La2Sn3Bi3 (Pmmm); r2SCAN+rVV10; unscreened Drude plasma frequency ħω_p: 6.23 eV; smallest eigenvalue of the unscreened plasma frequency tensor: 5.99 eV; ħω of the lowest plasmon: 13.42 eV; plasmonic quality factor −ε1/ε2 at 633 nm: 0.46; absorptance averaged over the solar spectrum in the opaque limit: 27 %; visible light transmittance of a 10 nm film: 20 %
Ba-Zn-Sn compound BaZn2Sn2 (I4/mmm, No. 139); r2SCAN; unscreened Drude plasma frequency ħω_p: 5.09 eV; smallest eigenvalue of the unscreened plasma frequency tensor: 2.38 eV; ħω of the lowest plasmon: 11.19 eV; plasmonic quality factor −ε1/ε2 at 633 nm: 0.11; absorptance averaged over the solar spectrum in the opaque limit: 37 %; visible light transmittance of a 10 nm film: 22 %
La-Y-Pd-In compound LaYPd2In4 (Amm2, No. 38); r2SCAN; unscreened Drude plasma frequency ħω_p: 3.39 eV; smallest eigenvalue of the unscreened plasma frequency tensor: 2.95 eV; ħω of the lowest plasmon: 12.17 eV; plasmonic quality factor −ε1/ε2 at 633 nm: 0.00; absorptance averaged over the solar spectrum in the opaque limit: 44 %; visible light transmittance of a 10 nm film: 23 %
Y3MgAgAu2Ga2 (Amm2); r2SCAN; unscreened Drude plasma frequency ħω_p: 3.81 eV; smallest eigenvalue of the unscreened plasma frequency tensor: 2.61 eV; ħω of the lowest plasmon: 12.95 eV; plasmonic quality factor −ε1/ε2 at 633 nm: 0.23; absorptance averaged over the solar spectrum in the opaque limit: 40 %; visible light transmittance of a 10 nm film: 25 %